Computed values

Q: What does HSE06 give for the (100) surface of SrCa2Ga2 [P4/mbm] (12.3 Å film) (remark: doubtful: it includes the strain energy of another functional's geometry)?
A: The surface energy is 0.68 J/m2.

Task: estimate the HSE12s result for the (110) face of LaOH [F-43m] (9.9-Å-thick slab) (remark: doubtful: it includes the strain energy of another functional's geometry).
Answer: surface energy 0.78 J/m2

Task: estimate the HSE06 result for the (100) face of iridium diboride (IrB2) [Pmmn] (4.7-Å-thick slab) (remark: doubtful: it includes the strain energy of another functional's geometry).
Answer: surface energy 2.15 J/m2

Task: estimate the r2SCAN result for the (101) face of La2Y4Sn3O2 [I4/mmm] (9.1-Å-thick slab).
Answer: surface energy 1.01 J/m2

Task: estimate the PBEsol result for the (110) surface of BeCdSe2 [Pmc21] (13.5 Å film).
Answer: surface energy 0.33 J/m2

Task: estimate the PBEsol result for the (10-10) face of Ba5Ca [P-62m] (12.8-Å-thick slab) (remark: doubtful: the cells may differ in a second way, such as a distortion that only some of them made, so their differences needn't come from the stated change).
Answer: surface energy 0.40 J/m2

Q: What does LDA give for the (10-11) surface of ZrCr6Ge6 [P6/mmm] (11.5 Å film) (remark: doubtful: it includes the strain energy of another functional's geometry)?
A: The surface energy is 2.09 J/m2.

Q: What does r2SCAN give for the (10-10) face of In4PAs3 [R-3m] (5.7-Å-thick slab) (remark: doubtful: it includes the strain energy of another functional's geometry)?
A: The surface energy is 0.47 J/m2.

Task: estimate the HSE06 result for the (100) face of lead tetroxide (Pb3O4) [Pbam] (10.2-Å-thick slab).
Answer: surface energy 0.23 J/m2

Task: estimate the PET-OMat-S (machine-learned potential) result for the (110) face of TaW2Mo [P4mm] (6.7-Å-thick slab).
Answer: surface energy 3.00 J/m2

Task: estimate the PBEsol result for the (10-10) surface of Ta4W5 [P-3m1] (3.9 Å film).
Answer: surface energy 3.52 J/m2

Task: estimate the PET-OMat-S (machine-learned potential) result for the (010) surface of ScZrZn3 [Cmcm] (12.7 Å film).
Answer: surface energy 1.00 J/m2

Q: What does r²SCAN+SOC give for the (11-20) face of BaSrMgPd [R3m] (6.9-Å-thick slab)?
A: The surface energy is 0.52 J/m2.

Task: estimate the PET-MAD-S 1.6 (machine-learned potential) result for the (10-10) face of SrCu3Si2 [P63/mmc] (3.5-Å-thick slab).
Answer: surface energy 1.23 J/m2

Task: estimate the BEEF-vdW result for the (001) surface of PtPd8 [I4/mmm] (7.8 Å film) (remark: doubtful: it includes the strain energy of another functional's geometry).
Answer: surface energy 1.50 J/m2

Q: What does OFR2 give for the (100) surface of RuRh2Pt [I4/mmm] (9.5 Å film) (remark: doubtful: it includes the strain energy of another functional's geometry)?
A: The surface energy is 2.77 J/m2.

Q: What does PBEsol give for the (110) face of RuIr [I41/amd] (9.4-Å-thick slab)?
A: The surface energy is 3.42 J/m2.

Task: estimate the PET-OMAD-S (machine-learned potential) result for the (11-20) face of Ca2SnTe3 [P-3m1] (8.9-Å-thick slab).
Answer: surface energy 0.48 J/m2

Q: What does PBEsol give for the (100) face of MgLu2Ge2 [P4/mbm] (7.1-Å-thick slab)?
A: The surface energy is 1.54 J/m2.

Q: What does PET-OMat-S (machine-learned potential) give for the (001) surface of Sr3Au2Sn2 [C2/m] (22.7 Å film)?
A: The surface energy is 0.57 J/m2.

Q: What does vdW-DF2 give for the (10-10) face of Mg3Y3PdCu2 [P-62m] (19.2-Å-thick slab) (remark: doubtful: it includes the strain energy of another functional's geometry)?
A: The surface energy is 1.19 J/m2.

Task: estimate the r2SCAN result for the (010) face of Nb2WMo3 [Cmmm] (20.2-Å-thick slab).
Answer: surface energy 2.96 J/m2

Task: estimate the PBEsol result for the (010) face of NiV2S4 [C2/m] (7.9-Å-thick slab).
Answer: surface energy 0.85 J/m2

Task: estimate the SevenNet-0 (machine-learned potential) result for the (110) surface of MnPtCuAl [F-43m] (8.5 Å film).
Answer: surface energy 1.22 J/m2